Simulation summary

PET-OMat-S (machine-learned potential) predicts that Co1 Nb1 Ni4 in F4̄3m has a Voigt–Reuss–Hill shear modulus of 101.7 GPa, a Young's modulus (Voigt–Reuss–Hill average) of 262.6 GPa, a C11 of 327.5 GPa, a C12 of 151.1 GPa, a C44 of 111.8 GPa and a highest phonon frequency at q = 0 for the cell used in the calculation of 438.2 cm-1.